Simulation summary

[HSE06] La3AlO6 [Cmc21], Fe on Al's site: double acceptor level (-/2-) above E_v = 5.08 eV, double acceptor level (-/2-) below E_c = 0.72 eV
[r²SCAN with HSE06 band edges] monoclinic AlVO4 [C2/m], oxygen self-interstitial: double donor level (2+/+) above E_v = 1.04 eV, double donor level (2+/+) below E_c = 2.83 eV, donor level (+/0) above E_v = 1.68 eV, donor ionization energy (+/0) = 2.19 eV, transition level (0/2-) above E_v = 2.26 eV, transition level (0/2-) below E_c = 1.61 eV
[r²SCAN+rVV10 with HSE06 band edges] SiS2 [P21/c], Si on S's site, site 4e at 0.23 0.61 0.51 (remark: further charges may be stable): donor level (+/0) above E_v = 1.48 eV, donor ionization energy (+/0) = 2.60 eV, acceptor ionization energy (0/-) = 2.70 eV, acceptor level (0/-) below E_c = 1.38 eV
[DD-RSH-CAM] beta-Ga2Se3 [Cc], missing selenium atom, 4a position with (x, y, z) = (0.13, 0.41, 0.36) (remark: further charges may be stable): transition level (2+/0) above E_v = 0.47 eV, transition level (2+/0) below E_c = 2.05 eV, transition level (0/2-) above E_v = 2.19 eV, transition level (0/2-) below E_c = 0.33 eV